crystal; system; method; remark; O 1s binding energy shift without final-state effects, relative to the O average in the defect-free film [eV]; defect-induced initial-state shift in the O 1s binding energy of the same atom [eV]
non-crystalline In–Ga–Zn oxide with [In]:[Ga]:[Zn] = 3:2:1; "O atom (bonded to 3 In and 1 Zn; 3.34 Å from the defect) at an O vacancy holding one H (charge -1; as H on metal; the missing O was bonded to 1 In, 1 Ga and 2 Zn; nearest metals Ga at 1.8 Å, Zn at 2.1 Å, In at 2.4 Å, Zn at 2.7 Å and Ga at 3.2 Å)"; DFT (r2SCAN); "not checked against measurements; a learned potential made the glass; it may ionize in a larger cell; metals trap two of the electrons, and in HSE06 such forms are almost never as stable as charge +1; without the cell's charged background, about 0.2 eV higher per unit of positive charge; with the core hole its sign may differ"; 0.10; 0.38
amorphous In-Zn mixed oxide with a molar In-to-Zn ratio of 1:2; "O atom (bonded to 1 In and 3 Zn; 3.68 Å from the defect) at interstitial H (charge -1; as H on metal; nearest metals Zn at 1.7 Å, Zn at 1.7 Å, Zn at 2.6 Å, Zn at 2.7 Å and Zn at 2.9 Å)"; DFT (r2SCAN); "not checked against measurements; a learned potential made the glass; usually not the lowest form at this charge; includes a lasting rearrangement of the glass; without the cell's charged background, about 0.2 eV higher per unit of positive charge; with the core hole its sign may differ"; -0.32; 0.07
amorphous Ga-Zn mixed oxide with a molar Ga-to-Zn ratio of 1:2; "O atom (bonded to 1 Ga and 2 Zn; 3.78 Å from the defect) at interstitial H (charge -1; as a hydroxyl; nearest metals Ga at 2.5 Å, Zn at 2.6 Å, Ga at 2.7 Å, Zn at 2.7 Å and Zn at 2.7 Å)"; DFT (r2SCAN); "not checked against measurements; a learned potential made the glass; metals trap two of the electrons, and in HSE06 such forms are almost never as stable as charge +1; without the cell's charged background, about 0.2 eV higher per unit of positive charge; with the core hole its sign may differ"; -0.15; 0.15
non-crystalline In–Ga–Zn oxide with [In]:[Ga]:[Zn] = 2:1:3; "O atom (bonded to 3 In and 1 Zn; 2.65 Å from the defect) at an O vacancy (charge 0; the missing O was bonded to 2 In and 2 Zn; nearest metals Zn at 1.4 Å, In at 1.8 Å, Zn at 1.9 Å, In at 2.5 Å and In at 3.5 Å)"; DFT (r2SCAN); "not checked against measurements; a learned potential made the glass; with the core hole its sign may differ"; 0.20; -0.03
amorphous In-Zn oxide (In:Zn = 1:1); "O atom (bonded to 1 In and 3 Zn; 3.74 Å from the defect) at an O vacancy (charge +2; the missing O was bonded to 4 In; nearest metals In at 2.2 Å, In at 2.3 Å, In at 2.4 Å, In at 2.8 Å and Zn at 3.2 Å)"; DFT (r2SCAN); "not checked against measurements; a learned potential made the glass; without the cell's charged background, about 0.2 eV higher per unit of positive charge; with the core hole its sign may differ"; 0.30; 0.12
amorphous In-Zn mixed oxide with a molar In-to-Zn ratio of 5:1; "O atom (bonded to 3 In; 3.35 Å from the defect) at an O vacancy holding one H (charge +1; as H on metal; the missing O was bonded to 2 In and 2 Zn; nearest metals Zn at 1.9 Å, In at 2.2 Å, In at 2.3 Å, Zn at 2.7 Å and In at 3.8 Å)"; DFT (r2SCAN); "not checked against measurements; a learned potential made the glass; without the cell's charged background, about 0.2 eV higher per unit of positive charge; with the core hole its sign may differ"; -0.33; 0.08
amorphous In-Ga mixed oxide with a molar In-to-Ga ratio of 3:1; "O atom (bonded to 3 In and 1 Ga; 2.97 Å from the defect) at an O vacancy (charge 0; the missing O was bonded to 2 In and 1 Ga; nearest metals In at 1.9 Å, In at 2.1 Å, Ga at 2.1 Å, In at 3.4 Å and In at 3.5 Å)"; DFT (r2SCAN); "not checked against measurements; a learned potential made the glass; it may ionize in a larger cell; with the core hole its sign may differ"; 0.31; 0.27
amorphous Ga-Zn mixed oxide with a molar Ga-to-Zn ratio of 5:1; "O atom (bonded to 3 Ga; 3.70 Å from the defect) at an O vacancy holding two H (charge 0; as two H on metals; the missing O was bonded to 2 Ga and 1 Zn; nearest metals Ga at 1.7 Å, Ga at 1.9 Å, Zn at 2.0 Å, Ga at 3.0 Å and Ga at 3.2 Å)"; DFT (r2SCAN); "not checked against measurements; a learned potential made the glass; with the core hole its sign may differ"; 0.61; 0.48
amorphous In-Ga-Zn oxide (In:Ga:Zn = 4:2:3); "O atom (bonded to 2 In and 2 Zn; 2.70 Å from the defect) at an O vacancy holding one H (charge -1; as H on metal; the missing O was bonded to 2 In and 2 Zn; nearest metals In at 1.7 Å, In at 2.1 Å, Zn at 2.3 Å, Zn at 2.3 Å and In at 3.2 Å)"; DFT (r2SCAN); "not checked against measurements; a learned potential made the glass; metals trap two of the electrons, and in HSE06 such forms are almost never as stable as charge +1; without the cell's charged background, about 0.2 eV higher per unit of positive charge; with the core hole its sign may differ"; 0.29; 0.03
am-InGaZnO4; "O atom (bonded to 3 In and 1 Ga; 3.07 Å from the defect) at an O vacancy holding two H (charge 0; as one H on metal and a hydroxyl; the missing O was bonded to 3 In; nearest metals In at 2.0 Å, In at 2.2 Å, In at 2.3 Å, Zn at 3.0 Å and In at 3.2 Å)"; DFT (r2SCAN); "not checked against measurements; a learned potential made the glass; includes a lasting rearrangement of the glass; with the core hole its sign may differ"; 0.56; -0.13
amorphous In-Ga-Zn oxide (In:Ga:Zn = 2:3:1); "O atom (bonded to 1 In, 1 Ga and 2 Zn; 2.91 Å from the defect) at interstitial H (charge -1; as a hydroxyl; nearest metals Zn at 2.4 Å, Zn at 2.5 Å, In at 2.6 Å, Ga at 2.9 Å and Ga at 3.3 Å)"; DFT (r2SCAN); "not checked against measurements; a learned potential made the glass; metals trap two of the electrons, and in HSE06 such forms are almost never as stable as charge +1; includes a lasting rearrangement of the glass; without the cell's charged background, about 0.2 eV higher per unit of positive charge; with the core hole its sign may differ"; 0.17; -0.35
non-crystalline In–Ga–Zn oxide with [In]:[Ga]:[Zn] = 3:1:1; "O atom (bonded to 2 In and 1 Ga; 3.75 Å from the defect) at an O vacancy (charge 0; the missing O was bonded to 2 In and 2 Zn; nearest metals Zn at 1.6 Å, Zn at 1.8 Å, In at 1.8 Å, In at 2.5 Å and Zn at 3.7 Å)"; DFT (r2SCAN); "not checked against measurements; a learned potential made the glass; with the core hole its sign may differ"; 0.24; 0.03
amorphous In-Zn mixed oxide with a molar In-to-Zn ratio of 2:1; "O atom (bonded to 3 In and 1 Zn; 3.09 Å from the defect) at an O vacancy (charge +2; the missing O was bonded to 3 In; nearest metals In at 2.4 Å, In at 2.5 Å, Zn at 2.8 Å, In at 3.2 Å and In at 3.4 Å)"; DFT (r2SCAN); "not checked against measurements; a learned potential made the glass; without the cell's charged background, about 0.2 eV higher per unit of positive charge; with the core hole its sign may differ"; 0.61; 0.19
non-crystalline In–Ga–Zn oxide with [In]:[Ga]:[Zn] = 1:1:4; "O atom (bonded to 2 Ga and 1 Zn; 3.71 Å from the defect) at interstitial H (charge +1; as a hydroxyl; nearest metals Zn at 2.4 Å, Ga at 2.4 Å, Zn at 2.6 Å, In at 2.7 Å and Ga at 3.3 Å)"; DFT (r2SCAN); "not checked against measurements; a learned potential made the glass; includes a lasting rearrangement of the glass; without the cell's charged background, about 0.2 eV higher per unit of positive charge; with the core hole its sign may differ"; 0.52; 0.11
non-crystalline In–Ga–Zn oxide with [In]:[Ga]:[Zn] = 10:1:1; "O atom (bonded to 4 In; to 3 In without the defect; 3.80 Å from the defect) at an O vacancy with one H 2.1 Å away (charge -1; as H on metal; the missing O was bonded to 3 In and 1 Zn; the metals nearest to the vacant site are In at 1.6 Å, In at 1.8 Å, Zn at 2.4 Å, In at 2.8 Å and In at 3.5 Å)"; DFT (r2SCAN); "not checked against measurements; a learned potential made the glass; it may ionize in a larger cell; metals trap two of the electrons, and in HSE06 such forms are almost never as stable as charge +1; without the cell's charged background, about 0.2 eV higher per unit of positive charge; with the core hole its sign may differ"; 0.26; 0.26
amorphous Ga-Zn mixed oxide with a molar Ga-to-Zn ratio of 1:1; "O atom (neighbours Ga at 1.81 Å (which has 4 O), Zn at 1.91 Å (4 O), Zn at 1.93 Å (4 O); 3.2 Å from the defect) at an O vacancy holding one H (charge +1; as H on metal; the missing O was bonded to 2 Ga and 1 Zn; nearest metals Ga at 1.8 Å, Ga at 1.9 Å, Zn at 2.6 Å, Zn at 2.9 Å and Ga at 3.3 Å)"; DFT (r2SCAN); "not checked against measurements; a learned potential made the glass; without the cell's charged background, about 0.2 eV higher per unit of positive charge; with the core hole its sign may differ"; -0.39; -0.48
amorphous In-Ga mixed oxide with a molar In-to-Ga ratio of 1:5; "O atom (bonded to 3 Ga; 3.05 Å from the defect) at an O vacancy holding one H (charge +1; as H on metal; the missing O was bonded to 4 Ga; nearest metals Ga at 1.9 Å, Ga at 2.2 Å, Ga at 2.3 Å, Ga at 2.5 Å and Ga at 3.3 Å)"; DFT (r2SCAN); "not checked against measurements; a learned potential made the glass; without the cell's charged background, about 0.2 eV higher per unit of positive charge; with the core hole its sign may differ"; -0.12; -0.06
non-crystalline In–Ga–Zn oxide with [In]:[Ga]:[Zn] = 5:1:6; "O atom (bonded to 1 In and 2 Zn; 3.37 Å from the defect) at an O vacancy holding two H (charge 0; as two H on metals; the missing O was bonded to 1 In and 2 Zn; nearest metals Zn at 1.9 Å, In at 2.1 Å, Zn at 2.1 Å, Zn at 2.8 Å and Zn at 3.0 Å)"; DFT (r2SCAN); "not checked against measurements; a learned potential made the glass; includes a lasting rearrangement of the glass; with the core hole its sign may differ"; -0.34; -0.01
amorphous Ga-Zn oxide (Ga:Zn = 1:5); "O atom (bonded to 1 Ga and 3 Zn; 2.68 Å from the defect) at interstitial H (charge -1; as H on metal; nearest metals Zn at 1.7 Å, Ga at 1.8 Å, Zn at 2.2 Å, Zn at 3.0 Å and Zn at 3.1 Å)"; DFT (r2SCAN); "not checked against measurements; a learned potential made the glass; usually not the lowest form at this charge; without the cell's charged background, about 0.2 eV higher per unit of positive charge; with the core hole its sign may differ"; 0.17; -0.24
amorphous In-Ga-Zn oxide (In:Ga:Zn = 1:3:2); "O atom (bonded to 2 Ga and 2 Zn; 3.24 Å from the defect) at an O vacancy (charge +2; the missing O was bonded to 1 In, 1 Ga and 2 Zn; nearest metals Ga at 1.9 Å, Zn at 2.3 Å, Zn at 2.3 Å, In at 2.8 Å and Zn at 3.4 Å)"; DFT (r2SCAN); "not checked against measurements; a learned potential made the glass; without the cell's charged background, about 0.2 eV higher per unit of positive charge; with the core hole its sign may differ"; 0.67; -0.27
non-crystalline In–Ga–Zn oxide with [In]:[Ga]:[Zn] = 1:3:6; "O atom (bonded to 2 Ga and 1 Zn; 3.01 Å from the defect) at an O vacancy (charge +2; the missing O was bonded to 2 Ga and 1 Zn; nearest metals Ga at 2.0 Å, Zn at 2.5 Å, Zn at 3.1 Å, Ga at 3.2 Å and Zn at 3.4 Å)"; DFT (r2SCAN); "not checked against measurements; a learned potential made the glass; includes a lasting rearrangement of the glass; without the cell's charged background, about 0.2 eV higher per unit of positive charge; with the core hole its sign may differ"; 0.04; 0.16
amorphous Ga-Zn mixed oxide with a molar Ga-to-Zn ratio of 2:1; "O atom (bonded to 2 Ga and 1 Zn; 2.80 Å from the defect) at an O vacancy (charge +2; the missing O was bonded to 2 Ga and 1 Zn; nearest metals Ga at 1.8 Å, Zn at 2.3 Å, Ga at 2.4 Å, Ga at 3.1 Å and Ga at 3.1 Å)"; DFT (r2SCAN); "not checked against measurements; a learned potential made the glass; without the cell's charged background, about 0.2 eV higher per unit of positive charge; with the core hole its sign may differ"; 0.44; 0.09
amorphous In-Zn mixed oxide with a molar In-to-Zn ratio of 1:5; "O atom (bonded to 1 In and 2 Zn; to 1 In and 3 Zn without the defect; 2.73 Å from the defect) at an O vacancy holding two H (charge 0; as two H on metals; the missing O was bonded to 4 Zn; nearest metals Zn at 1.7 Å, Zn at 2.0 Å, Zn at 2.1 Å, Zn at 2.6 Å and In at 3.1 Å)"; DFT (r2SCAN); "not checked against measurements; a learned potential made the glass; with the core hole its sign may differ"; 0.02; 0.00
am-In2O3; "O atom (bonded to 4 In; 3.07 Å from the defect) at an O vacancy (charge +2; the missing O was bonded to 4 In; nearest metals In at 2.1 Å, In at 2.1 Å, In at 2.6 Å, In at 3.0 Å and In at 3.5 Å)"; DFT (r2SCAN); "not checked against measurements; a learned potential made the glass; without the cell's charged background, about 0.2 eV higher per unit of positive charge; with the core hole its sign may differ"; -0.14; 0.04
non-crystalline In–Ga–Zn oxide with [In]:[Ga]:[Zn] = 1:2:1; "O atom (bonded to 1 In, 1 Ga and 1 Zn; 3.63 Å from the defect) at an O vacancy with one H 3.9 Å away (charge -1; as H on metal; the missing O was bonded to 1 In and 2 Ga; the metals nearest to the vacant site are In at 1.4 Å, Ga at 1.7 Å, Zn at 2.2 Å, Ga at 2.8 Å and Zn at 3.6 Å)"; DFT (r2SCAN); "not checked against measurements; a learned potential made the glass; metals trap two of the electrons, and in HSE06 such forms are almost never as stable as charge +1; without the cell's charged background, about 0.2 eV higher per unit of positive charge; with the core hole its sign may differ"; -0.29; 0.01
amorphous In-Ga mixed oxide with a molar In-to-Ga ratio of 1:2; "O atom (bonded to 3 Ga; 3.23 Å from the defect) at interstitial H (charge +1; as a hydroxyl; nearest metals Ga at 2.6 Å, Ga at 2.6 Å, Ga at 2.7 Å, Ga at 3.1 Å and In at 3.3 Å)"; DFT (r2SCAN); "not checked against measurements; a learned potential made the glass; includes a lasting rearrangement of the glass; without the cell's charged background, about 0.2 eV higher per unit of positive charge; with the core hole its sign may differ"; 0.49; 0.17
non-crystalline In–Ga–Zn oxide with [In]:[Ga]:[Zn] = 1:4:1; "O atom (neighbours Ga at 1.84 Å (which has 4 O), Ga at 1.95 Å (5 O), Ga at 2.06 Å (5 O); 3.13 Å from the defect) at an O vacancy (charge 0; the missing O was bonded to 1 In, 1 Ga and 1 Zn; nearest metals Ga at 1.5 Å, In at 1.6 Å, Zn at 2.2 Å, Ga at 3.3 Å and Ga at 3.6 Å)"; DFT (r2SCAN); "not checked against measurements; a learned potential made the glass; with the core hole its sign may differ"; 0.32; 0.47
non-crystalline In–Ga–Zn oxide with [In]:[Ga]:[Zn] = 4:1:1; "O atom (bonded to 4 In; 2.78 Å from the defect) at an O vacancy holding two H (charge +2; as one H on metal and a hydroxyl; the missing O was bonded to 4 In; nearest metals In at 2.1 Å, In at 2.3 Å, In at 2.5 Å, In at 2.6 Å and Ga at 3.3 Å)"; DFT (r2SCAN); "not checked against measurements; a learned potential made the glass; without the cell's charged background, about 0.2 eV higher per unit of positive charge; with the core hole its sign may differ"; 0.27; 0.17
amorphous In-Ga mixed oxide with a molar In-to-Ga ratio of 1:1; "O atom (bonded to 3 Ga; 3.01 Å from the defect) at an O vacancy holding one H (charge +1; as H on metal; the missing O was bonded to 3 In and 1 Ga; nearest metals Ga at 1.9 Å, In at 2.3 Å, In at 2.6 Å, In at 2.7 Å and Ga at 3.6 Å)"; DFT (r2SCAN); "not checked against measurements; a learned potential made the glass; without the cell's charged background, about 0.2 eV higher per unit of positive charge; with the core hole its sign may differ"; 1.11; 0.03
amorphous Ga2O3; "O atom (bonded to 3 Ga; 2.39 Å from the defect) at an O vacancy (charge +2; the missing O was bonded to 3 Ga; nearest metals Ga at 1.9 Å, Ga at 2.2 Å, Ga at 2.9 Å, Ga at 3.0 Å and Ga at 3.2 Å)"; DFT (r2SCAN); "not checked against measurements; a learned potential made the glass; includes a lasting rearrangement of the glass; without the cell's charged background, about 0.2 eV higher per unit of positive charge; with the core hole its sign may differ"; 0.97; 0.49